DFT results

r2SCAN predicts that Cu₂RhSeS₂ [C2/m] has a 3d-projected local density of states at the Fermi level per eV per copper atom of 0.46, a 4d-projected local density of states at the Fermi level per eV per rhodium atom of 0.59, a 4p-projected local density of states at the Fermi level per eV per selenium atom of 0.34 and a 3p-projected local density of states at the Fermi level per eV per sulfur atom of 0.80.
r2SCAN predicts that Sc₃Rh₄Ge [P4/mmm] has a 3d-projected local density of states at the Fermi level per eV per scandium atom of 0.22, a 4d-projected local density of states at the Fermi level per eV per rhodium atom of 0.50, a 4s-projected local density of states at the Fermi level per eV per germanium atom of 0.043 and a 4p-projected local density of states at the Fermi level per eV per germanium atom of 0.42.
r2SCAN gives LaPt₃Cu₂ [P6/mmm] a 5d-projected local density of states at the Fermi level per eV per lanthanum atom of 0.50, a 4f-projected local density of states at the Fermi level per eV per lanthanum atom of 0.052, a 5d-projected local density of states at the Fermi level per eV per platinum atom of 0.32 and a 3d-projected local density of states at the Fermi level per eV per copper atom of 0.099.
r2SCAN gives PrMnB4 [Pbam] a 5d-projected local density of states at the Fermi level per eV per praseodymium atom of 0.24, a 3d-projected local density of states at the Fermi level per eV per manganese atom of 0.73 and a 2p-projected local density of states at the Fermi level per eV per boron atom of 0.12.
r2SCAN predicts that Ba₂AgGa₄Sn₃ [P-4m2] has a 5d-projected local density of states at the Fermi level per eV per barium atom of 0.45, a 4d-projected local density of states at the Fermi level per eV per silver atom of 0.070, a 4s-projected local density of states at the Fermi level per eV per gallium atom of 0.13, a 4p-projected local density of states at the Fermi level per eV per gallium atom of 0.38, a 5s-projected local density of states at the Fermi level per eV per tin atom of 0.076 and a 5p-projected local density of states at the Fermi level per eV per tin atom of 0.26.
r2SCAN+rVV10 gives NbV2Se2S4 [P3m1] a 4d-projected local density of states at the Fermi level per eV per niobium atom of 0.50, a 3d-projected local density of states at the Fermi level per eV per vanadium atom of 0.34, a 4p-projected local density of states at the Fermi level per eV per selenium atom of 0.10 and a 3p-projected local density of states at the Fermi level per eV per sulfur atom of 0.026.
r2SCAN predicts that Zr₂PdAu [P4/mmm] has a 4d-projected local density of states at the Fermi level per eV per zirconium atom of 1.40, a 4d-projected local density of states at the Fermi level per eV per palladium atom of 0.29 and a 5d-projected local density of states at the Fermi level per eV per gold atom of 0.14.
r2SCAN gives TbZn₂ [Imma] a 5d-projected local density of states at the Fermi level per eV per terbium atom of 1.11 and a 3d-projected local density of states at the Fermi level per eV per zinc atom of 0.012.
r2SCAN gives Ca₅Mg₂Ni₂ [Cmce] a 3d-projected local density of states at the Fermi level per eV per calcium atom of 0.45 and a 3d-projected local density of states at the Fermi level per eV per nickel atom of 0.28.
r2SCAN gives YMgCu₂Ga₂ [P-3m1] a 4d-projected local density of states at the Fermi level per eV per yttrium atom of 1.04, a 3d-projected local density of states at the Fermi level per eV per copper atom of 0.13, a 4s-projected local density of states at the Fermi level per eV per gallium atom of 0.026 and a 4p-projected local density of states at the Fermi level per eV per gallium atom of 0.57.
r2SCAN predicts that Y₆NiSn₂ [P-62m] has a 4d-projected local density of states at the Fermi level per eV per yttrium atom of 0.68, a 3d-projected local density of states at the Fermi level per eV per nickel atom of 0.28, a 5s-projected local density of states at the Fermi level per eV per tin atom of 0.009 and a 5p-projected local density of states at the Fermi level per eV per tin atom of 0.35.
r2SCAN+U gives NiPtSnO₆ [P4₂nm] a 3d-projected local density of states at the Fermi level per eV per nickel atom of 0.28, a 5d-projected local density of states at the Fermi level per eV per platinum atom of 0.24, a 5s-projected local density of states at the Fermi level per eV per tin atom of 0.007, a 5p-projected local density of states at the Fermi level per eV per tin atom of 0.013 and a 2p-projected local density of states at the Fermi level per eV per oxygen atom of 0.18.
r2SCAN gives Ca₃Ir₂Al₂ [Pbcm] a 3d-projected local density of states at the Fermi level per eV per calcium atom of 0.23, a 5d-projected local density of states at the Fermi level per eV per iridium atom of 0.31 and a 3p-projected local density of states at the Fermi level per eV per aluminum atom of 0.59.
r2SCAN predicts that SrMg2In6 [Immm] has a 4d-projected local density of states at the Fermi level per eV per strontium atom of 0.30, a 5s-projected local density of states at the Fermi level per eV per indium atom of 0.043 and a 5p-projected local density of states at the Fermi level per eV per indium atom of 0.35.
r2SCAN gives Fe₃Ni₁₂Pt [P4/mmm] a 3d-projected local density of states at the Fermi level per eV per iron atom of 0.29, a 3d-projected local density of states at the Fermi level per eV per nickel atom of 0.73 and a 5d-projected local density of states at the Fermi level per eV per platinum atom of 0.80.
r2SCAN predicts that ZrV₂Pd₉ [R-3m] has a 4d-projected local density of states at the Fermi level per eV per zirconium atom of 0.28, a 3d-projected local density of states at the Fermi level per eV per vanadium atom of 1.81 and a 4d-projected local density of states at the Fermi level per eV per palladium atom of 0.21.